Simulation summary

| compound | space group | case | theory | remark | result | measured |
|---|---|---|---|---|---|---|
| Se3V2 | R-3c, rhombohedral | - | DFT (LDA) | not the ground state; doubtful | electronic density of states near the Fermi level (within about 0.2 eV) 0.831 states/eV per atom | - |
| CdNaSb | P6_3/mmc, hexagonal | - | DFT-r2SCAN | - | hole effective mass (harmonic mean over directions) 0.094 m0 | - |
| Cd2Zn2SeTe3 | Cm | on the lattice of Mg2Zn2SeTe3 | DFT-r2SCAN | - | wavenumber of the lowest-lying optical phonon at the Brillouin zone centre (negative if imaginary) 30.10 cm^-1 | - |
| AgAl3Au5Zr3 | Imm2, orthorhombic | - | DFT-PBEsol | - | wavenumber of the lowest-lying optical phonon at the Brillouin zone centre (negative if imaginary) 25.21 cm^-1 | - |
| Ga6SSe5 | P3m1, trigonal | under 6 GPa pressure | DFT (LDA) | - | calculated lowest direct bandgap 0.961 eV | - |
| BInSb2 | P-4m2, tetragonal | -1% [100] uniaxial strain | HSE12s | - | strain energy per atom 0.808 meV per atom; uniaxial stress (+ tensile, − compressive) -1.021 GPa | - |
| BiNaSe2 | R3m, rhombohedral | - | PET-OMAD-S (machine-learned potential) | without LO-TO splitting | highest phonon wavenumber at q = 0 (without LO–TO splitting) 171 cm^-1 | - |
| CsH2N | Cm, monoclinic | (100) plane strained biaxially by -1% | DFT-r2SCAN | - | unit cell dimension a 7.370 angstrom; unit-cell edge length b 4.959 angstrom; c-axis length 4.202 angstrom; ρ_calc 3.324 g cm⁻³; average nearest-neighbor distance ⟨dNN⟩ 1.514 angstrom; shortest bond length from Cs to its first coordination sphere 2.983 angstrom | unstrained CsH2N (P4/nmm): density 3.7 g/cm³ |
| Cu2HgGeSSe3 | Cm | at 2 GPa | DFT-PBEsol | without LO-TO splitting | highest phonon wavenumber at q = 0 (without LO–TO splitting) 347 cm^-1 | - |
| LaLi4Rh2 | I4/mmm, tetragonal | - | DFT-HSE06 | - | electronic density of states near the Fermi level (within about 0.2 eV) 0.463 states/eV per atom | - |
| Br3ClH3I2Y3 | Cm, monoclinic | - | HSE06+D3(BJ) | - | calculated lowest direct bandgap 4.403 eV; hole effective mass (harmonic mean over directions) 1.502 m0 | - |
| 1T-HfS2 | - | +1.5% axial strain along [11-20] at fixed cross-section | r²SCAN+D3(BJ) | - | strain energy per atom 2.205 meV per atom; uniaxial stress (+ tensile, − compressive) 2.238 GPa | - |